Simulation summary

Mn1 S3 Se3 Sn2 (Cm) by r²SCAN+rVV10 => lattice constant a 13.60 Å, lattice constant b 3.666 Å, lattice constant c 8.762 Å, density 4.945 g/cm³, mean distance to the nearest neighbour 2.519 Å, β of the conventional cell 105.9 °
CdGa2HfO6 (P-6m2) by r2SCAN => lattice constant a 3.402 Å, lattice constant c 12.70 Å, density 6.865 g/cm³, mean distance to the nearest neighbour 2.012 Å
SnSiO4 (F-43m) by HSE06 => lattice constant a 8.094 Å, density 2.640 g/cm³, mean distance to the nearest neighbour 1.656 Å
Hg1 In4 Sb4 Se1 (R3m), ε_[11-20] = +1.6%, uniaxial by r2SCAN => lattice constant a 4.608 Å, lattice constant c 55.67 Å, density 5.901 g/cm³, mean distance to the nearest neighbour 2.770 Å, shortest distance from Se to its first shell of neighbours 2.617 Å, longest distance from Se to its first shell of neighbours 2.844 Å